Calculated properties

Ti2 W1 Zn1 (Fm-3m) by DFT-HSE06 => density of states within about 0.2 eV of the Fermi level 0.700 states/eV per atom, mean Fermi velocity 4.003 10⁵ m/s
Ni1 Si4 Ti1 (R-3m) by DFT-HSE06 => density of states within about 0.2 eV of the Fermi level 0.261 states/eV per atom
Al2 Cu2 Hf1 Zn2 Zr1 (P-4m2) by DFT-r2SCAN => density of states within about 0.2 eV of the Fermi level 0.283 states/eV per atom
In1 Mg1 Pd1 Ti1 (F-43m) by OFR2 => density of states within about 0.2 eV of the Fermi level 0.523 states/eV per atom, mean Fermi velocity 3.888 10⁵ m/s
C2 In1 Nb4 Zn1 (P-6m2) by WC => density of states within about 0.2 eV of the Fermi level 0.391 states/eV per atom
Ag1 Ga2 Hf3 (P4/mmm) by DFT-r2SCAN => density of states within about 0.2 eV of the Fermi level 0.670 states/eV per atom
Al3 As1 Ga1 N3 (P3m1), (0001)-plane biaxial strain: -2.4% by DFT (LDA) => density of states within about 0.2 eV of the Fermi level 0.229 states/eV per atom, mean in-plane stress, positive in tension -5.070 GPa
9R copper by DFT-PBEsol => density of states within about 0.2 eV of the Fermi level 0.306 states/eV per atom, mean Fermi velocity 10.07 10⁵ m/s, Drude plasma energy (mean over directions) 8.703 eV, Drude plasma energy (in the basal plane) 8.694 eV, Drude plasma energy (along c) 8.720 eV, resistivity times mean free path, ρλ (mean over directions) 6.799 10⁻¹⁶ Ω m²; vs experiment: Cu (Fm-3m): plasma energy = 8.7 eV (Drude fit with constant interband permittivity), plasma energy = 9.04 eV (unscreened Drude value), plasma energy = 8.76 eV (Drude fit to optical data)
Hf2ZnN (R-3m) by r2SCAN+D3(BJ)-ATM => density of states within about 0.2 eV of the Fermi level 0.343 states/eV per atom, mean Fermi velocity 5.089 10⁵ m/s
Ba4 Cu1 Zn1 (P4/mmm), same cell size and shape as Ba4AgZn by DFT-PBEsol => density of states within about 0.2 eV of the Fermi level 1.138 states/eV per atom, Drude plasma energy (mean over directions) 3.251 eV, Drude plasma energy (in the basal plane) 3.484 eV, Drude plasma energy (along c) 2.724 eV, resistivity times mean free path, ρλ (mean over directions) 17.69 10⁻¹⁶ Ω m², resistivity times mean free path, ρλ (in the basal plane) 15.01 10⁻¹⁶ Ω m²
Cu1 Sb1 Sn2 (R3m), same cell size and shape as AuSn2Sb by DFT-PBEsol => density of states within about 0.2 eV of the Fermi level 0.585 states/eV per atom, mean Fermi velocity 7.104 10⁵ m/s, Drude plasma energy (mean over directions) 6.593 eV, Drude plasma energy (in the basal plane) 5.873 eV, Drude plasma energy (along c) 7.835 eV, resistivity times mean free path, ρλ (mean over directions) 10.32 10⁻¹⁶ Ω m²
SrPdZnGa2 (I-4m2) by DFT-PBEsol => density of states within about 0.2 eV of the Fermi level 0.551 states/eV per atom, Drude plasma energy (mean over directions) 5.558 eV, Drude plasma energy (in the basal plane) 5.479 eV, Drude plasma energy (along c) 5.713 eV, resistivity times mean free path, ρλ (mean over directions) 11.32 10⁻¹⁶ Ω m², resistivity times mean free path, ρλ (in the basal plane) 10.78 10⁻¹⁶ Ω m²
In2 Li1 Pt1 Ti2 (P-6m2) by DFT-r2SCAN => density of states within about 0.2 eV of the Fermi level 0.803 states/eV per atom, Drude plasma energy (mean over directions) 3.417 eV, Drude plasma energy (in the basal plane) 2.063 eV, Drude plasma energy (along c) 5.150 eV, resistivity times mean free path, ρλ (mean over directions) 13.50 10⁻¹⁶ Ω m², resistivity times mean free path, ρλ (in the basal plane) 33.14 10⁻¹⁶ Ω m²
IrPdCuAl (F-43m), -1% uniaxial strain along [110] by WC => density of states within about 0.2 eV of the Fermi level 0.375 states/eV per atom, mean Fermi velocity 5.405 10⁵ m/s
La1 Ni1 Rh1 Zn1 (R3m) by DFT (LDA) => density of states within about 0.2 eV of the Fermi level 0.568 states/eV per atom, mean Fermi velocity 4.334 10⁵ m/s
N2 Sr1 Ta1 (R-3m) by PBEsol+SOC => density of states within about 0.2 eV of the Fermi level 0.363 states/eV per atom, mean Fermi velocity 5.517 10⁵ m/s
Ag1 La1 Pt2 Si2 (P-3m1) by DFT-HSE06 => density of states within about 0.2 eV of the Fermi level 0.424 states/eV per atom
Er2 In1 O1 Sc1 (P4/mmm) by DFT-HSE06 => density of states within about 0.2 eV of the Fermi level 0.560 states/eV per atom, spin polarisation near the Fermi level -4.70 %, largest spin moment on one atom 3.032 μB
La3 S4 Sc1 (Cmmm), same cell size and shape as La3YS4 by DFT (LDA) => density of states within about 0.2 eV of the Fermi level 0.608 states/eV per atom
Mn4 Pd3 Pt1 (P4/mmm) by HISS (remark: not the ground state) => density of states within about 0.2 eV of the Fermi level 0.235 states/eV per atom, largest spin moment on one atom 4.543 μB
C1 Ge2 Pb2 Sn1 (I-4m2), [001], [110] shear strain component = +3.6% by DFT-PBEsol => density of states within about 0.2 eV of the Fermi level 0.293 states/eV per atom, energy relative to the unstrained cell 3.250 meV/atom, shear stress 1.115 GPa
Ge1 Ru1 Sc1 (P-62m) by DFT-HSE06 => density of states within about 0.2 eV of the Fermi level 0.179 states/eV per atom
CaSc2Te3 (P-3m1), on the lattice of CaY2Te3 by DFT-PBEsol => density of states within about 0.2 eV of the Fermi level 0.506 states/eV per atom, Drude plasma energy (mean over directions) 2.687 eV, Drude plasma energy (in the basal plane) 3.179 eV, Drude plasma energy (along c) 1.206 eV, resistivity times mean free path, ρλ (mean over directions) 29.18 10⁻¹⁶ Ω m², resistivity times mean free path, ρλ (in the basal plane) 20.83 10⁻¹⁶ Ω m²
Au3 Ca2 Ga1 (Pmm2) by DFT-r2SCAN (remark: doubtful) => density of states within about 0.2 eV of the Fermi level 0.457 states/eV per atom